r2SCAN+SOC run on Ba6BiSb2Br3 (C2/m) finished: heat of formation = -1.81 eV/atom
SevenNet-0+D3(BJ) (machine-learned potential) run on AlIn3O4Cl4 (Fmm2, #42) finished: heat of formation = -1.74 eV/atom
PET-OMat-S+D3(BJ) (machine-learned potential) run on Sr3Mg3N2Sb2 (Fmmm) finished: heat of formation = -0.81 eV/atom
r2SCAN+SOC run on La5C (R-3m, #166) (remark: doubtful: it includes the strain energy of another functional's geometry) finished: heat of formation = -0.11 eV/atom
DFT-r2SCAN run on Sc4AsS3 (I4/mmm) finished: heat of formation = -2.03 eV/atom
rVV10 run on HfRuIBr5 (Cm, #8) finished: heat of formation = -1.17 eV/atom
PET-OMat-S (machine-learned potential) run on Sc6Si2GeSe3 (C2/m, #12) finished: heat of formation = -1.19 eV/atom
DFT (LDA) run on NaLuTe2 (R-3m) finished: heat of formation = -1.25 eV/atom